Calculated properties

TiZr2S3Se3 (space group P3m1) was studied in rev-vdW-DF2, where its formation energy from the elements equals -1.44 eV/atom.
Within r2SCAN, InGaN2 (space group P-4m2) is found to have a hole effective mass mh* harmonically averaged over directions of 0.191 m_e.
ZnSnPAs (space group Pmm2) was studied in PBE, where its average volume per atom equals 24.7 A^3/atom.
Within PET-MAD-S 1.6+D3(BJ) (machine-learned potential), Cd2STe (space group P3m1) (remark: without LO-TO splitting) is found to have a highest Γ-point phonon frequency of 259 cm^-1.
HfPdAl (space group F-43m) (keeping the HfAuAl lattice) was studied in PET-OMat-S (machine-learned potential), where its aggregate compressional wave velocity VP equals 3.859 km/s, its speed of sound (shear waves, polycrystal) equals 1.270 km/s and its Debye temperature from elastic wave velocities equals 156.9 K.
Ga3Al3NP5 (space group Cm) was studied in MACE-MPA-0+D3(BJ) (machine-learned potential), where its G_Hill equals 39.17 GPa and its VRH-averaged elastic modulus E equals 102.5 GPa.
Within MACE-MPA-0+D3(BJ) (machine-learned potential), CaMgOS (space group Cm) (remark: doubtful: the cells may differ in a second way, such as a distortion that only some of them made, so their differences needn't come from the stated change) is found to have an average volume per atom of 18.3 A^3/atom.
Sn5Si7 (space group P3m1) (keeping the Ge5Si7 lattice) was studied in PBEsol, where its mean nearest-neighbor separation equals 2.334 Å and its ⟨dNN⟩ (Sn site, 4-fold coordination) equals 2.444 Å.